mercury tantalum sulfide (HgTaS2) in R-3m, r2SCAN lattice parameters and atomic positions by LAK + Boltzmann transport with a constant mean free path (remark: the same calculation in r2SCAN missed its lab check; without dispersion, so weakly bound layers or chains may lie too far apart; the lattice has imaginary phonons at 295 K in one or more functionals; so anisotropic that a polycrystal's value can lie far from the mean) => apparent carrier density from the size of the mean Hall coefficient at 295 K 2.26 ×10²² cm⁻³, Hall mobility at 295 K per nm of mean free path 1.35 cm²/(V s)
aqueous oxidation of the Si-H bond of Si(OSiH3)2(SiH3)-H (a cluster model of silicon's native oxide) by H2O2, stepwise oxidation mechanism, 3 additional explicit waters, etchant concentration 1 mol/L by ωB97M-V/SMD//B3LYP-D4 (remark: this method missed its lab check) => Gibbs energy barrier at 25 °C (largest rise from the reactants or any minimum reached first) 117.3 kJ/mol, log10 of the Eyring rate per bond in s⁻¹ (25 °C, 1 mol/L of etchant) -7.8, log10 of the second-order Eyring rate constant per bond in L mol⁻¹ s⁻¹ (25 °C, dilute limit) -7.8
vacuum-separated Hf0.5Zr0.5O2 (011) slab containing 6 cation planes and constructed from the non-centrosymmetric orthorhombic structure (space group Pca2_1), Ps along c, interleaved Hf and Zr atomic layers, H⁺(ads) on the negative surface and OH⁻(ads) on the positive, 1 each per 37 Å² cell by one-shot HSE06 on r2SCAN+rVV10 orbitals and geometries (remark: not checked against measurements; sensitive to the arrangement of H; the k-mesh can miss a band edge) => ionisation energy (polarization's positive face) 7.58 eV, ionisation energy (polarization's negative face) 6.48 eV, electron affinity (polarization's positive face) 2.50 eV, electron affinity (polarization's negative face) 1.40 eV, calculated band gap (counting any surface states) 5.08 eV
Cd:Hf0.5Zr0.5O2 in the antipolar Pbca phase, 3.12 cation% Cd, with compensating V_O on 1.56% of O sites, σ = 0, single SQS configuration, Zr16Hf15CdO63 by HSE06 on r2SCAN+rVV10 geometries (remark: not checked against measurements) => energy relative to the polar Pca21 phase -9.3 meV per formula unit
Sm-substituted m-phase Hf0.5Zr0.5O2 (P21/c) with a Sm cation fraction of 18.8% and a compensating O-vacancy fraction of 4.69%, σ = 0, single SQS configuration, Hf13Zr13Sm6O61 by LDA => mean static permittivity (at fixed strain) 18.0, lowest principal static permittivity (at fixed strain) 15.9, middle principal static permittivity (at fixed strain) 18.6, highest principal static permittivity (at fixed strain) 19.6
dissociative electron attachment to gas-phase HfOCl yielding HfCl⁻ + O by PBE0-D3(BJ)//ωB97X-D3(BJ) (remark: not checked against measurements) => thermochemical threshold energy at 0 K 7.03 eV
hydroxylated bixbyite In2O3(111), with 3.4 bridging OH per nm², band of the skeletal bend at OH bonded to three In (mixed with the skeletal bend at In bonded to six O; one mode per cell) at the reacting site after the step O-H* + HfCl4 → O-HfCl3* + HCl, 1.8 nm² cell by r2SCAN+rVV10 (remark: not checked against measurements; the product may have lower forms; less sure, as it couples to atoms that were held) => infrared intensity (per cell, field normal to the surface) 16 km/mol
reaction SiIN(C(CH3)(NCH3))(CH3)* → SiN(C(CH3)(NCH3))(CH3)* + I* on Sc/Si-terminated ScSi(010) (axes c < a < b) by r2SCAN+rVV10//rev-vdW-DF2 (remark: not checked against measurements; the program warned about an electronic state) => reaction energy (each species adsorbed separately) -1.42 eV
C54 titanium disilicide in Fddd, substitutional Hf impurity at the Ti site (HfTi) by PBEsol (remark: not checked against measurements) => change in formation energy at a hydrostatic volume change of -1.5% 90 meV, change in formation energy at a hydrostatic volume change of +1.5% -86 meV, change in formation energy at -2% biaxial strain in the (001) plane 206 meV, change in formation energy at +2% biaxial strain in the (001) plane -173 meV, change in formation energy at -1% strain under uniaxial stress along [100] 47 meV, change in formation energy at +1% strain under uniaxial stress along [100] -44 meV
5-layer stack of WSe2 in AbA CaC AbA BaB AcA stacking, site order: bottom to top, uppercase = anion by LDA (remark: not checked against measurements; the LDA lacks long-range dispersion) => interlayer binding energy (per interface) 12.68 meV/Å²
gaseous Mo(NtBu)2H2, name: bis(tert-butylimido)dihydridomolybdenum by ωB97M-V without VV10//ωB97X-D3(BJ) (remark: not checked against measurements) => mean static electronic polarizability 24.8 Å³
neutral H atom interacting with a neutral Sc atom in vacuum, lowest state found, referenced to the free atoms by scalar-relativistic PBE0 (remark: not checked against measurements) => interaction energy (0.05 Å apart) 4309.6 eV, interaction energy (0.07 Å apart) 2754.6 eV, interaction energy (0.1 Å apart) 1646.6 eV, interaction energy (0.125 Å apart) 1167.6 eV, interaction energy (0.15 Å apart) 872.4 eV, interaction energy (0.2 Å apart) 540.8 eV
CsCl-type LuPd by RPBE (remark: not checked against measurements) => electron-phonon coupling constant λ 0.265, transport electron-phonon coupling constant λ_tr 0.313, logarithmic average phonon energy ω_log 8.94 meV
CHOH on Ru(0001) with 5.9 preadsorbed CO per nm², surface cell area 1.02 nm² by rev-vdW-DF2 (remark: an adsorbed state may be short-lived) => shortest bond from adsorbate C to surface Ru 2.04 Å, shortest bond from adsorbate O to surface Ru 2.23 Å, C-H bond length within the adsorbate 1.10 Å, C-O bond length within the adsorbate 1.44 Å, O-H bond length within the adsorbate 0.99 Å
ClF3 adsorbed on fluorinated α-Al2O3(0001), with 15.3 bridging F per nm², coverage 0.73 per nm², intact by r2SCAN+rVV10 => deformation energy of the surface 0.00 eV, deformation energy of the adsorbate 0.00 eV, interaction energy of the deformed adsorbate and surface -0.29 eV, nonlocal dispersion term of the adsorption energy -0.18 eV, zero-point energy change on adsorption 0.02 eV, highest harmonic wavenumber of the adsorbate 742 cm-1
the gas-phase insertion TiBr4 + SiH2 → Ti(SiH2Br)Br3 by ωB97X-D3(BJ) => Ti-Br distance (reacting bond in the first reactant) 2.30 Å, Ti-Br Mayer bond order (reacting bond in the first reactant) 1.24, Hirshfeld charge on the Ti in the first reactant 0.30 e
gaseous GaBr3, name: gallium tribromide by ωB97M-V//ωB97X-D3(BJ) => Br 4p share of the extra electron's orbital in the relaxed anion 40 %, Ga 4s share of the extra electron's orbital in the relaxed anion 34 %, Ga 4p share of the extra electron's orbital in the relaxed anion 19 %, share of the extra electron's orbital in the relaxed anion that lies outside the free atoms' occupied shells 6 %, root-mean-square radius of the extra electron's orbital in the relaxed anion 2.2 Å
reaction MoCp(NO)* → Mo(NO)* + (Cp)* on Mo(321) by optB88-vdW//rev-vdW-DF2 (remark: this method puts whole depositions too far uphill; a ligand is bound by another atom than usual) => reaction energy (each species adsorbed separately) -0.43 eV
InGaZnO4 (amorphous, low density, 5.24 g/cm³), Zn atom (bonded to 4 O; 3.08 Å from the defect) at interstitial H (charge +1; as a hydroxyl; nearest metals Ga at 2.4 Å, Ga at 2.5 Å, Zn at 2.9 Å, Zn at 3.1 Å and Ga at 3.2 Å) by HSE06 on r2SCAN geometries (remark: such values missed their lab check; a learned potential made the glass) => quadrupole coupling C_Q of ⁶⁷Zn 17.9 MHz
O vacancy near the amorphous HfO2/amorphous In2O3 interface, 1.0 Å into the amorphous HfO2 from interface 1, total charge 0, reaction: the O vacancy + H2 → 2 H on its cations by r²SCAN (remark: one path at one site in one model; an end point may not be fully relaxed; may include a change elsewhere in the stack; the path dips below its end; not checked against measurements) => reaction energy (final less initial state) -1.12 eV
amorphous SiO2 with 4.1 OH per nm², Cl atom (in Cl2Zr; bonded to Zr; one of 2 alike) of the adsorbed product of the step O-H* + O-ZrCl3* → (O)2ZrCl2* + HCl (earlier: ZrCl4 binds at O-H and loses Cl as HCl), coverage 0.69 per nm² by HSE06 ΔSCF on r2SCAN+rVV10 geometries (remark: its lab check passed, but had no case like this; one small patch, and a learned potential made the glass; the surface is metastable, as it has a lower form; the product may have lower forms) => core-level Cl 2p3/2 binding energy (from the vacuum level of the adsorbate-free surface, calibrated to one measured line) 205.24 eV
Me-amd* + BH* formation from BHN(C(CH3)(NCH3))(CH3)* on a (111)-oriented Ir surface, Me-amd: N,N'-dimethylacetamidinate by optB88-vdW//rev-vdW-DF2 (remark: the same calculation in rev-vdW-DF2 missed its lab check) => activation barrier from the adsorbed reactant 0.43 eV
monoclinic zirconia in P21/c, vacancy–C complex (VO–CO), charge -1, spin 1/2, on the O site with 4 Zr at a mean 2.21 Å and the O site with 3 Zr at a mean 2.09 Å, about C1 symmetry, nucleus: O with 3 Zr at 2.04 to 2.16 Å, 3.79 Å from the atom with the most spin by DD-PBE0 on HSE06 geometries => isotropic ¹⁷O hyperfine coupling a -5.67 MHz, axial ¹⁷O hyperfine coupling b (A∥ = a + 2b) -1.60 MHz, quadrupole coupling eQVzz/h of ¹⁷O 0.90 MHz, net spin on the atom (in its Voronoi cell) 0.031 electrons
gas-phase dissociation Se(NH2)(NEtMe) → Se(NH2) + NEtMe by r2SCAN-D4//ωB97X-D3(BJ) (remark: not checked against measurements) => bond dissociation energy at 0 K 1.70 eV
an isolated pair of neutral Sc atoms, lowest electronic state found, head-on collision, by centre-of-mass energy by scalar-relativistic MP2 (remark: not checked against measurements; far from CCSD(T), as second order isn't enough) => distance of closest approach (at 10 eV) 1.471 Å
rutile tin dioxide in P42/mnm, vacancy–vacancy complex (VSn–VO), -1 charge state, S = 1/2, symmetry close to C1 by DD-PBE0 on HSE06 geometries => net spin on all the O atoms 1.01 electrons, net spin on all the Sn atoms -0.01 electrons
(111) face of bare copper, ordered monolayer of the carboxylic acid C11H5F17O2 (R-COOH → RCOO* + ½ H2, R = 1H,1H,2H,2H-perfluorodecyl) by optB88-vdW on rev-vdW-DF2 geometries (remark: this kind of calculation missed its lab check) => packing density with the lowest energy per molecule (out of 2.6, 3.04 and 3.64) 3.64 molecules/nm²
bare tungsten(110), reaction Ru(tmm)(CO)3 → Ru(tmm)(CO)2* + CO* (Ru(tmm)(CO)3 = tricarbonyl(trimethylenemethane)ruthenium) at a full inhibitor layer of acetic acid (bound by AcOH → C2H3O2* + ½ H2; 7.4 per nm²), less one molecule per cell,, 1.48 nm² supercell by rev-vdW-DF2//r2SCAN+rVV10 (remark: not checked against measurements; a lower path may exist; an unconfirmed saddle; the inhibitors move aside, over an unknown barrier) => transition-state energy (relative to the separated reactants) 2.19 eV, activation barrier (from the adsorbed state) 2.44 eV, shift of the transition-state energy by the inhibitor (inhibited less uninhibited surface, each at its best site) 7.11 eV
CCCC* → CCC* + C* on the Ni-terminated δ-Ni2Si(100) surface (b < a < c) by harmonic transition-state theory on r2SCAN+rVV10//rev-vdW-DF2 (remark: the same calculation in rev-vdW-DF2 missed its lab check on barriers) => log10 of the forward rate constant in s⁻¹ (200 °C) -8.1, log10 of the forward rate constant in s⁻¹ (300 °C) -4.4, log10 of the forward rate constant in s⁻¹ (400 °C) -1.9, log10 of the backward rate constant in s⁻¹ (300 °C, per site at unit coverages) 2.8
amorphous Ga2O3, O atom (neighbours Ga at 1.89 Å (which has 5 O), Ga at 2.05 Å (5 O), Ga at 2.07 Å (4 O), Ga at 2.16 Å (5 O); 3.45 Å from the defect) at an O vacancy (charge +2; the missing O was bonded to 3 Ga; nearest metals Ga at 2.4 Å, Ga at 2.5 Å, Ga at 2.6 Å, Ga at 3.5 Å and Ga at 3.5 Å) by r²SCAN (remark: such values missed their lab check; a learned potential made the glass; includes a lasting rearrangement of the glass) => quadrupole coupling C_Q of ¹⁷O 3.65 MHz, field-gradient asymmetry η 0.86
gaseous SiCl3(OiPr)⁻, doublet, anion of: trichloro(isopropoxy)silane by ωB97X-D3(BJ) => Hirshfeld charge on the Si atom 0.22 e, least positive Hirshfeld charge on one Cl atom -0.34 e, most positive Hirshfeld charge on one Cl atom -0.24 e, Hirshfeld charge on the isopropoxo ligand -0.29 e, Hirshfeld spin population on the Si atom 0.53, lowest Hirshfeld spin population on one Cl atom 0.06
the gas-phase reaction BiH2(iPr) → BiH + C3H8 by transition-state theory on ωB97M-V//PBE0-D3(BJ) (remark: not checked against measurements; the products need a change of spin) => log10 of the high-pressure rate constant in s⁻¹ (200 °C) -2.9, log10 of the high-pressure rate constant in s⁻¹ (300 °C) -0.1, log10 of the high-pressure rate constant in s⁻¹ (400 °C) 2.0